Calculated properties

Crystal; Symmetry; Functional; Binding energy of the lowest direct exciton [eV]; Energy of the lowest bright exciton [eV]; Refractive index at 589 nm with excitons
InNbO4; P2/c; HSE06+BSE; 0.546; 4.530; 2.304